First-principles data

Within r2SCAN+D3(BJ), Bi substituting for Sn (site 2 of 4) in TaSn4S6Se4 in P3m1 (1 in 12) is found to have a density of states within about 0.4 eV of the Fermi level of 0.208 states/eV per atom. A gold-on-platinum substitution (Au_{Pt}) (site 3 of 3) in NbV4Pt5 in P4/mmm (Au doping level: 10%) was studied in TM, where its density of states within about 0.4 eV of the Fermi level equals 0.841 states/eV per atom. CoPt4 in I4/mmm was studied in r²SCAN, where its density of states within about 0.4 eV of the Fermi level equals 1.077 states/eV per atom, its spin polarisation near the Fermi level equals -25.92 % and its largest spin moment on one atom equals 2.236 μB. Within r²SCAN, WMo9 in P4/mmm is found to have a density of states within about 0.4 eV of the Fermi level of 0.587 states/eV per atom. Within PBEsol, Ag2Sc2CdInAl2 in Cmmm is found to have a density of states within about 0.4 eV of the Fermi level of 0.620 states/eV per atom and an energy of mixing from AgScInAl and AgScCdAl in the Pmmm structure of 1.300 meV/atom. A neutral vacancy on the titanium sublattice (V_{Ti}) (next to 1 N and 2 O) in Ti8N4O in P-4m2 (supercell of 26 atoms) was studied in r²SCAN, where its density of states within about 0.4 eV of the Fermi level equals 0.569 states/eV per atom. Within PBEsol, a neutral platinum-on-boron antisite (Pt_{B}) in CaPt2B2C in I4/mmm (supercell of 30 atoms) is found to have a density of states within about 0.4 eV of the Fermi level of 0.253 states/eV per atom. Within HSE06, Zr6C5O in C2/m is found to have a density of states within about 0.4 eV of the Fermi level of 0.174 states/eV per atom. Within r2SCAN+SOC, a mercury-on-gallium substitution (Hg_{Ga}) in LaRh3Ga2 in P6/mmm (Hg doping level: 8.33%) is found to have a density of states within about 0.4 eV of the Fermi level of 0.499 states/eV per atom. Within PBEsol+U, a nitrogen-on-oxygen substitution (N_{O}) in gadolinium nickelate in R-3c (N doping level: 16.7%) is found to have a density of states within about 0.4 eV of the Fermi level of 0.478 states/eV per atom, a spin polarisation near the Fermi level of -0.28 %, a net spin moment of the cell of 14.03 μB and a largest spin moment on one atom of 6.854 μB. A ruthenium-on-cobalt substitution (Ru_{Co}) in cobalt distannide in I4/mcm (substitution level 1/8) was studied in HSE06, where its density of states within about 0.4 eV of the Fermi level equals 0.313 states/eV per atom. A neutral lithium self-interstitial (Li_{i}) in LiIrPb2O6 in R3 (supercell of 30 atoms) was studied in LDA, where its density of states within about 0.4 eV of the Fermi level equals 0.408 states/eV per atom. Se substituting for S (site 2 of 3) in NbW2S3Te3 in Cm (1 in 9) was studied in BEEF-vdW, where its density of states within about 0.4 eV of the Fermi level equals 0.358 states/eV per atom. ZrTiAg8 in C2/m was studied in LDA, where its density of states within about 0.4 eV of the Fermi level equals 0.471 states/eV per atom and its energy of mixing from ZrAg4 and TiAg4 in the Immm structure equals 0.746 meV/atom. A mercury-on-gold substitution (Hg_{Au}) in ZrAuGe2 in C2/m (substitution level 1/8) was studied in vdW-DF3-opt1, where its density of states within about 0.4 eV of the Fermi level equals 0.436 states/eV per atom. A chlorine-on-selenium substitution (Cl_{Se}) in Sc2Se in P6_3/mmc (substitution level 1/8) was studied in HSE12s, where its density of states within about 0.4 eV of the Fermi level equals 1.079 states/eV per atom. A neutral vacancy on the tungsten sublattice (V_{W}) (site 1 of 8) in W11Mo5 in Pm (supercell of 32 atoms) was studied in HISS, where its density of states within about 0.4 eV of the Fermi level equals 0.339 states/eV per atom. A neutral interstitial carbon atom (C_{i}) in CrRh6Sn in P4/mmm (supercell of 32 atoms) was studied in r²SCAN, where its density of states within about 0.4 eV of the Fermi level equals 0.802 states/eV per atom, its spin polarisation near the Fermi level equals 21.85 % and its largest spin moment on one atom equals 2.382 μB. Within r²SCAN, a neutral scandium-on-gallium antisite (Sc_{Ga}) in Sc10Ga3Sb3 in P-62m (supercell of 32 atoms) is found to have a density of states within about 0.4 eV of the Fermi level of 0.809 states/eV per atom. Sn substituting for Si in Co2FeSi in Fm-3m (1 in 8) was studied in HISS, where its density of states within about 0.4 eV of the Fermi level equals 0.108 states/eV per atom, its spin polarisation near the Fermi level equals 96.49 %, its net spin moment of the cell equals 48 μB and its largest spin moment on one atom equals 3.389 μB. An aluminum-on-indium substitution (Al_{In}) (12-fold site) in Sc3Rh2In4 in P-6 (substitution level 1/12) was studied in optB88-vdW, where its density of states within about 0.4 eV of the Fermi level equals 0.564 states/eV per atom. niobium trialuminide in Pm-3m was studied in vdW-DF, where its density of states within about 0.4 eV of the Fermi level equals 0.541 states/eV per atom. Within r2SCAN+SOC, Ca3Ta3WN7Cl in Cm (pair in the middle configuration) is found to have a density of states within about 0.4 eV of the Fermi level of 0.201 states/eV per atom. Within optB88-vdW, a platinum-on-nickel substitution (Pt_{Ni}) in CaNiGa4 in Pmma (substitution level 1/4) is found to have a density of states within about 0.4 eV of the Fermi level of 0.314 states/eV per atom. Within r2SCAN+SOC, Ti2MoRh9 in P4/mmm is found to have a density of states within about 0.4 eV of the Fermi level of 0.667 states/eV per atom. Within r2SCAN+SOC, a neutral aluminum-on-ruthenium antisite (Al_{Ru}) (site 1 of 2) in Ru3RhAl4 in I4/mmm (supercell of 40 atoms) is found to have a density of states within about 0.4 eV of the Fermi level of 0.477 states/eV per atom. Si substituting for Ge (site 3 of 3) in Sr2Zn3InGe4 in P-4m2 (25% Si) was studied in HSE12, where its density of states within about 0.4 eV of the Fermi level equals 0.137 states/eV per atom. Within HSE06, ScCrO4 in Cmcm is found to have a density of states within about 0.4 eV of the Fermi level of 0.001 states/eV per atom and a largest spin moment on one atom of 0.815 μB. A neutral Cr vacancy in Cr3Se8 in R-3 (33-atom cell) was studied in PBEsol, where its density of states within about 0.4 eV of the Fermi level equals 0.320 states/eV per atom, its spin polarisation near the Fermi level equals 5.42 %, its net spin moment of the cell equals 23.15 μB and its largest spin moment on one atom equals 2.862 μB. A rhodium-on-palladium substitution (Rh_{Pd}) in delafossite PdCoO2 in R-3m (Rh doping level: 14.3%) was studied in N12, where its density of states within about 0.4 eV of the Fermi level equals 0.304 states/eV per atom. Ti substituting for V (site 1 of 3) in V5Rh4Pd in P4/mmm (10% Ti) was studied in r²SCAN, where its density of states within about 0.4 eV of the Fermi level equals 1.050 states/eV per atom. ScZr2InN in P4/mmm was studied in LDA, where its density of states within about 0.4 eV of the Fermi level equals 0.678 states/eV per atom.